{"formula": "Pb2 Se2 Sn1 Te1", "sg": "P-3m1", "case": "I replacing Te, substitution level 1/4", "xc": "r2SCAN+rVV10", "substitution energy [eV]": 0.04}
{"formula": "In1 Pd1 Zr6", "sg": "Pm-3", "case": "Cd replacing In, substitution level 1/4", "xc": "r²SCAN", "substitution energy [eV]": 0.83}
{"formula": "L12 TaCo3", "case": "Pt replacing Ta, substitution level 1/8", "xc": "r²SCAN", "substitution energy [eV]": 0.58}
{"formula": "chalcopyrite-type CuPN2", "case": "Se replacing N, substitution level 1/20", "xc": "MACE-MPA-0 (machine-learned potential)", "substitution energy [eV]": 2.94}
{"formula": "Pt2Ge", "sg": "P31m", "case": "Nb substituting for Pt (11-fold site), 1 in 18", "xc": "MACE-MPA-0 (machine-learned potential)", "substitution energy [eV]": -0.30}
{"formula": "C54-titanium disilicide", "case": "Ag replacing Ti, substitution level 1/12", "xc": "GGA-PBEsol", "substitution energy [eV]": 3.51}
{"formula": "molybdenum mononitride", "sg": "P3m1", "case": "Re replacing Mo, substitution level 1/18", "xc": "GGA-PBEsol", "substitution energy [eV]": 1.95}
{"formula": "H6 Rb3 Rh1", "sg": "Fm-3m", "case": "Cs replacing Rb (6-fold site), substitution level 1/12", "xc": "r²SCAN", "substitution energy [eV]": 0.21}
{"formula": "Pd3 Pt1", "sg": "P-6m2", "case": "Ir replacing Pt, substitution level 1/9", "xc": "SevenNet-l3i5 (machine-learned potential)", "substitution energy [eV]": 0.37}
{"formula": "Cu1 In1 Mg1 Te3", "sg": "Cm", "case": "Ga replacing In, substitution level 1/6", "xc": "HSE", "remark": "doubtful: it includes the strain energy of another functional's geometry", "substitution energy [eV]": 0.10}
{"formula": "2H-niobium diselenide", "sg": "P63/mmc", "case": "P replacing Se, substitution level 1/36", "xc": "HSE06+D3(BJ)", "remark": "doubtful: the cells may differ in a second way, such as a distortion that only some of them made, so their differences needn't come from the stated change", "substitution energy [eV]": 0.56}
{"formula": "WAl12", "sg": "Im-3", "case": "La substituting for W, 1 in 4", "xc": "HSE", "substitution energy [eV]": 3.86}
{"formula": "Cr6AlP", "sg": "Pm-3", "case": "Cu substituting for Cr, 1 in 24", "xc": "HSE", "substitution energy [eV]": 0.99}
{"formula": "Y2AgCu4Ga3", "sg": "C222", "case": "Sn substituting for Ga (4-fold site), 1 in 9", "xc": "r2SCAN+SOC", "remark": "doubtful: it includes the strain energy of another functional's geometry", "substitution energy [eV]": -0.06}
{"formula": "Au1 Cs1 Te2 Zn1", "sg": "C2/m", "case": "Ga replacing Zn, substitution level 1/6", "xc": "HSE", "remark": "doubtful: it includes the strain energy of another functional's geometry", "substitution energy [eV]": 1.11}
{"formula": "Cu2 Pd9 Zn1", "sg": "P4/mmm", "case": "Al replacing Zn, substitution level 1/4", "xc": "PET-MAD-S 1.6 (machine-learned potential)", "substitution energy [eV]": -1.16}